{"formula": "orthorhombic BiCaGe", "sg": "Cmcm, no. 63", "xc": "r2SCAN+rVV10", "absolute value of eQV_zz/h at the germanium nucleus [MHz]": 55.3, "highest pure quadrupole resonance frequency of germanium [MHz]": 8.69, "electric field gradient V_zz at Bi [×10²¹ V/m²]": 12.8, "(V_xx − V_yy)/V_zz at the Bi site": 0.80, "absolute value of eQV_zz/h at the bismuth nucleus [MHz]": 131, "highest pure quadrupole resonance frequency of bismuth [MHz]": 20.7}